{"formula": "bixbyite In2O3", "sg": "Ia-3", "case": "H_i defect, best-case growth conditions for incorporation, μ_H = -0.71 eV with the elemental standard state as zero", "xc": "r2SCAN with HSE06 band edges + a hydrogenic model with r2SCAN's band mass", "remark": "a lower state may be missing; not checked against measurements", "formation energy with Fermi level at valence band top (charge 0) [eV]": 0.71}
{"formula": "anosovite-type Ta3N5", "case": "Si_N defect, occupying 8f with 4 Ta neighbours averaging 2.12 Å, Si at -1.62 eV and N at -1.02 eV relative to the elemental phases", "xc": "r2SCAN with HSE06 band edges", "remark": "an unsure finite-size correction; not checked against measurements", "formation energy with Fermi level at valence band top (charge +6) [eV]": -5.77}
{"formula": "ZrHfO4", "sg": "Cmmm", "case": "Sc_Hf defect, under the most favourable growth conditions for the dopant, Δμ_Sc = -8.01 eV and Δμ_Hf = -9.21 eV relative to the elemental phases", "xc": "r2SCAN with HSE06 band edges", "remark": "the host itself is unstable; the chemical potentials are unsure; not checked against measurements", "formation energy with Fermi level at valence band top (charge +1) [eV]": 1.72, "formation energy with Fermi level at valence band top (charge -1) [eV]": 2.29, "formation energy with Fermi level in mid gap [eV]": -0.36}
{"formula": "4H-SiC", "case": "Li_Si defect, site 2a, first shell 4 × C at 1.88 Å on average, μi = μi(elemental)", "xc": "HSE06", "remark": "not checked against measurements", "formation energy with Fermi level at valence band top (charge -3) [eV]": 10.70}
{"formula": "rutile GeO2", "case": "Zn_Ge defect, under the most favourable growth conditions for the dopant, Δμ_Zn = -2.32 eV and Δμ_Ge = -3.25 eV relative to the elemental phases", "xc": "r2SCAN with HSE06 band edges + a polaron self-interaction correction", "remark": "not checked against measurements", "formation energy with Fermi level at valence band top (charge -1) [eV]": 4.47}
{"formula": "orthorhombic Sb2Se3", "case": "As_Sb defect, Wyckoff position 4c, coordinated by 5 Se at an average distance of 2.84 Å, most favourable growth conditions, Δμ_As = 0 eV and Δμ_Sb = -0.38 eV relative to the elemental phases", "xc": "r2SCAN+rVV10 with HSE06 band edges", "remark": "not checked against measurements", "formation energy with Fermi level at valence band top (charge +2) [eV]": -0.05, "formation energy with Fermi level at valence band top (charge 0) [eV]": 0.11, "formation energy with Fermi level at valence band top (charge -2) [eV]": 2.84, "formation energy with Fermi level in mid gap [eV]": 0.11}
{"formula": "InN", "case": "Na_In defect, Δμ_Na = -0.84 eV, Δμ_In = 0 eV, relative to the elemental phases", "xc": "r2SCAN with HSE06 band edges", "remark": "an unsure finite-size correction; not checked against measurements", "formation energy with Fermi level at valence band top (charge -2) [eV]": 6.40}
{"formula": "GaInZnO4", "sg": "R3m", "case": "Pt_In defect, under the most favourable growth conditions for the dopant, Δμ_Pt = 0 eV and Δμ_In = -2.76 eV relative to the elemental phases", "xc": "r2SCAN with HSE06 band edges + a polaron self-interaction correction", "remark": "not checked against measurements", "formation energy with Fermi level at valence band top (charge 0) [eV]": 0.96}
{"formula": "GaN", "case": "Re_Ga defect, chemical potentials referenced to the elemental phases", "xc": "HSE06", "remark": "a hybrid suits this metal reservoir poorly; not checked against measurements", "formation energy with Fermi level at valence band top (charge 0) [eV]": 5.12}
{"formula": "β-Ga2O3", "sg": "C2/m", "case": "Pt_Ga defect, 4i Wyckoff site, 6 O neighbours, mean distance 2.00 Å, most favourable growth conditions, Δμ_Pt = 0 eV and Δμ_Ga = -3.57 eV relative to the elemental phases", "xc": "r2SCAN with HSE06 band edges", "remark": "not checked against measurements", "formation energy with Fermi level at valence band top (charge +2) [eV]": -2.53, "formation energy with Fermi level at valence band top (charge +1) [eV]": -1.98, "formation energy with Fermi level at valence band top (charge -1) [eV]": 5.72, "formation energy with Fermi level in mid gap [eV]": 0.12}
{"formula": "α-Al2O3", "sg": "R-3c", "case": "Ta_i defect, chemical potentials referenced to the elemental phases", "xc": "HSE06", "remark": "a lower state may be missing; a hybrid suits this metal reservoir poorly; not checked against measurements", "formation energy with Fermi level at valence band top (charge +3) [eV]": -3.81, "formation energy with Fermi level at valence band top (charge +1) [eV]": 6.69, "formation energy with Fermi level at valence band top (charge 0) [eV]": 13.71, "formation energy with Fermi level at valence band top (charge -2) [eV]": 27.97, "formation energy with Fermi level at valence band top (charge -3) [eV]": 35.68}
{"formula": "CuAu-ordered GaAlAs2", "sg": "P-4m2", "case": "interstitial Cr, an ordered alloy, in the growth that favours it most, with chemical potentials relative to the elements of -0.07 eV for Cr", "xc": "r2SCAN with HSE06 band edges", "remark": "a lower state may be missing; the defect may not keep this charge in a larger cell; an unsure finite-size correction; not checked against measurements", "formation energy with Fermi level at valence band top (charge +3) [eV]": 1.57}
{"formula": "B4C", "sg": "Cm", "case": "P_i defect, best-case growth conditions for incorporation, μ_P = -1.33 eV with the elemental standard state as zero", "xc": "r2SCAN with HSE06 band edges", "remark": "a lower state may be missing; an unsure finite-size correction; not checked against measurements", "formation energy with Fermi level at valence band top (charge +3) [eV]": 5.69}
{"formula": "2H-WS2", "sg": "P63/mmc", "case": "Ti on W's site, in the growth that favours it most, with chemical potentials relative to the elements of -3.15 eV for Ti and -1.33 eV for W", "xc": "r2SCAN+rVV10 with HSE06 band edges", "remark": "the defect may not keep this charge in a larger cell; not checked against measurements", "formation energy with Fermi level at valence band top (charge +1) [eV]": 1.64}
{"formula": "polar orthorhombic ZrO2", "case": "Mn_i defect, best-case growth conditions for incorporation, μ_Mn = 0 eV with the elemental standard state as zero", "xc": "r2SCAN with HSE06 band edges", "remark": "a lower state may be missing; not checked against measurements", "formation energy with Fermi level at valence band top (charge +4) [eV]": -8.08, "formation energy with Fermi level at valence band top (charge +3) [eV]": -5.98, "formation energy with Fermi level at valence band top (charge +2) [eV]": -3.37, "formation energy with Fermi level at valence band top (charge +1) [eV]": -0.02, "formation energy with Fermi level at valence band top (charge 0) [eV]": 4.04, "formation energy with Fermi level at valence band top (charge -1) [eV]": 8.25}
{"formula": "Al3YN4", "sg": "Cm", "case": "S_N defect, ordered alloy, 2a site coordinated by 4 Al at an average distance of 2.02 Å, under the growth conditions most favorable for this defect, Δμ_S = -3.52 eV and Δμ_N = -2.89 eV relative to the elemental phases", "xc": "r2SCAN with HSE06 band edges", "remark": "the host itself is unstable; the chemical potentials are unsure; not converged with the cell's size; not checked against measurements", "formation energy with Fermi level at valence band top (charge +1) [eV]": -2.40, "formation energy with Fermi level at valence band top (charge -1) [eV]": 5.58, "formation energy with Fermi level in mid gap [eV]": -0.55}
{"formula": "zinc-blende AlP", "sg": "F-43m", "case": "interstitial N, in the growth that favours it most, with chemical potentials relative to the elements of -1.76 eV for N", "xc": "r2SCAN with HSE06 band edges", "remark": "a lower state may be missing; not checked against measurements", "formation energy with Fermi level at valence band top (charge +2) [eV]": 2.68, "formation energy with Fermi level at valence band top (charge +1) [eV]": 2.90, "formation energy with Fermi level at valence band top (charge 0) [eV]": 3.43, "formation energy with Fermi level at valence band top (charge -1) [eV]": 5.11, "formation energy with Fermi level in mid gap [eV]": 3.43}
{"formula": "ferroelectric NbLiO3", "sg": "R3c", "case": "W_i defect, best-case growth conditions for incorporation, μ_W = 0 eV with the elemental standard state as zero", "xc": "r2SCAN with HSE06 band edges", "remark": "a lower state may be missing; an unsure finite-size correction; the guest may have taken a host atom's site; not checked against measurements", "formation energy with Fermi level at valence band top (charge +6) [eV]": -19.02, "formation energy with Fermi level at valence band top (charge +5) [eV]": -15.79, "formation energy with Fermi level in mid gap [eV]": -3.93}
{"formula": "zinc-blende InSb", "sg": "F-43m", "case": "interstitial O, in the growth that favours it most, with chemical potentials relative to the elements of -2.92 eV for O", "xc": "r2SCAN+rVV10 with HSE06 band edges", "remark": "an unsure finite-size correction; a lower state may be missing; not checked against measurements", "formation energy with Fermi level at valence band top (charge 0) [eV]": 1.88, "formation energy with Fermi level in mid gap [eV]": 1.88}
{"formula": "Si2ON2", "sg": "Cmc21", "case": "Er on Si's site, in the growth that favours it most, with chemical potentials relative to the elements of -4.05 eV for Er and -1.6 eV for Si", "xc": "r2SCAN with HSE06 band edges", "remark": "not converged with the cell's size; an unsure finite-size correction; the guest's 4f shell is frozen; not checked against measurements", "formation energy with Fermi level at valence band top (charge +3) [eV]": 4.31}
{"formula": "GeAsSe", "sg": "Pnna", "case": "B_i defect, best-case growth conditions for incorporation, μ_B = -0.22 eV with the elemental standard state as zero", "xc": "r2SCAN+rVV10 with HSE06 band edges", "remark": "a lower state may be missing; not checked against measurements", "formation energy with Fermi level at valence band top (charge +3) [eV]": 0.97, "formation energy with Fermi level at valence band top (charge +2) [eV]": 1.14, "formation energy with Fermi level at valence band top (charge 0) [eV]": 2.70, "formation energy with Fermi level at valence band top (charge -1) [eV]": 4.07}
{"formula": "cubic BN", "case": "Ta_i defect, best-case growth conditions for incorporation, μ_Ta = -0.92 eV with the elemental standard state as zero", "xc": "r2SCAN with HSE06 band edges", "remark": "a lower state may be missing; an unsure finite-size correction; not checked against measurements", "formation energy with Fermi level at valence band top (charge +3) [eV]": 13.52, "formation energy with Fermi level at valence band top (charge +2) [eV]": 15.40}
{"formula": "B-Ta2O5", "case": "P_i defect, best-case growth conditions for incorporation, μ_P = -0.21 eV with the elemental standard state as zero", "xc": "r2SCAN with HSE06 band edges", "remark": "a lower state may be missing; an unsure finite-size correction; not checked against measurements", "formation energy with Fermi level at valence band top (charge +5) [eV]": -13.77, "formation energy with Fermi level in mid gap [eV]": -1.92}
{"formula": "AlSb", "sg": "F-43m", "case": "interstitial O, in the growth that favours it most, with chemical potentials relative to the elements of -5.29 eV for O", "xc": "r2SCAN+rVV10 with HSE06 band edges", "remark": "a lower state may be missing; not checked against measurements", "formation energy with Fermi level at valence band top (charge 0) [eV]": 3.32, "formation energy with Fermi level at valence band top (charge -2) [eV]": 4.64, "formation energy with Fermi level in mid gap [eV]": 2.89}